{"formula": "InGaZnO₄ (amorphous, low density, 5.53 g/cm³)", "case": "In atom (bonded to 5 O; 3.57 Å from the defect) at interstitial H (charge +1; as a hydroxyl; nearest metals Zn at 2.4 Å, Zn at 2.5 Å, Zn at 2.7 Å, In at 3.1 Å and Ga at 3.4 Å)", "xc": "r2SCAN", "remark": "such values missed their lab check, which had only other elements; a learned potential made the glass; includes a lasting rearrangement of the glass", "quadrupole coupling C_Q of ¹¹⁵In [MHz]": 192, "field-gradient asymmetry η": 0.30}